Simulation summary

Rb2TiCl5 (#123) by DFT-r2SCAN → magnetization M 0.1 μB per atom
Hg2Zn2Se3Te (#5) by Stillinger-Weber (force field) → K0 59 GPa
Sc5PTe4 (Immm) by DFT-HSE06 → calculated bandgap energy 0.0 eV
ScTlS2 (#166) by DFT-r2SCAN → mean atomic volume 23 Å3/atom
Ca2Pd3As (#166), in the Ca2Ni3As lattice by WC → D(E) averaged from about 0.2 eV below to about 0.2 eV above EF 0.408 states/eV per atom
Cd4SSe2Te (Amm2) by GW (G0W0 from r2SCAN) → calculated minimum direct band gap 1.098 eV
Ba2PdGa3 (#69) by DFT-r2SCAN → D(E) averaged from about 0.4 eV below to about 0.4 eV above EF 0.646 states/eV per atom
Sr4Hf3RuO12 (#123), in the Ba4Hf3RuO12 lattice by DFT-PBEsol → calculated bandgap energy 0.0 eV